Simulation summary

Compound, Space group, Theory, Remark, Energy relative to the composition-weighted average of ZrPI and HfPI in their P3m1 forms [meV/atom]
ZrHf3P4I4, "P3m1, trigonal", HSEsol, doubtful: it includes the strain energy of another functional's geometry, -0.074